DFT results

LAK on r2SCAN geometries run on P63mc InN containing 2.0×10²¹ cm⁻³ of Ge_In substitutional defects (6.25% of In sites), periodic array of neutral dopants, at the undoped r2SCAN lattice, no spin-orbit coupling (remark: not checked against measurements) finished: rms electron–impurity matrix element times supercell volume at momentum transfer 0.55 Å⁻¹, 1.44 eV from the band edge = 55 eV Å³
r2SCAN run on Zn2SnO4 (P4122) with Al on 6.25% of the Zn sites (1.5×10²¹ cm⁻³), periodic array of neutral dopants, site beside 6 O, at the undoped r2SCAN lattice, site symmetry 2, no spin-orbit coupling (remark: not checked against measurements) finished: rms electron–impurity matrix element times supercell volume at momentum transfer 0.81 Å⁻¹, 1.69 eV from the band edge = 10 eV Å³
TASK on r2SCAN geometries run on crystalline InGaZnO4 (R3m) at a substitutional Ta doping level of 1.4×10²¹/cm³ (Zn-site fraction 11.1%), crystal with Ga and Zn in separate layers, periodic array of neutral dopants, at the undoped r2SCAN lattice, site symmetry m, no spin-orbit coupling (remark: not checked against measurements; another form is close in energy, and other methods may prefer it) finished: rms electron–impurity matrix element times supercell volume at momentum transfer 0.73 Å⁻¹, 1.51 eV from the band edge = 29 eV Å³
TASK on r2SCAN geometries run on crystalline InGaZnO4 (R3m) at a substitutional Ta doping level of 1.4×10²¹/cm³ (Ga-site fraction 11.1%), crystal with Ga and Zn in separate layers, periodic array of neutral dopants, at the undoped r2SCAN lattice, site symmetry m, no spin-orbit coupling (remark: not checked against measurements; another form is close in energy, and other methods may prefer it) finished: rms electron–impurity matrix element times supercell volume at momentum transfer 0.73 Å⁻¹, 1.51 eV from the band edge = 63 eV Å³